Computed values

With HSE06, we obtain for ZrK2I2Cl4 [I4/mmm] a computed smallest direct gap of 3.64 eV, a computed SOC-corrected band gap of 3.40 eV and a computed lowest direct bandgap including spin-orbit interaction of 3.40 eV. Calculations on Rb4AgCl6 [P4/mnc] with r2SCAN+rVV10 yield a computed smallest direct gap of 0.55 eV. With HSE06, we obtain for In2Ba4Te2S5 [P4/mbm] a computed smallest direct gap of 2.94 eV, a computed SOC-corrected band gap of 2.75 eV and a computed lowest direct bandgap including spin-orbit interaction of 2.75 eV. Calculations on BaHoFe2O5 [Pmma] with HSE06 (remark: 4f levels left out) yield a computed smallest direct gap of 2.01 eV. With HSE06, we obtain for VO2F [P212121] a computed smallest direct gap of 3.52 eV and a computed SOC-corrected band gap of 3.51 eV. With HSE06, we obtain for ZnMoF6 [P-31c] a computed smallest direct gap of 2.26 eV. With HSE06, we obtain for NpMnKO6 [P312] a computed smallest direct gap of 2.94 eV and a computed SOC-corrected band gap of 2.63 eV. With HSE06, we obtain for RbNa2TlI4 [P2/m] a computed smallest direct gap of 4.05 eV, a computed SOC-corrected band gap of 3.52 eV and a computed lowest direct bandgap including spin-orbit interaction of 3.66 eV.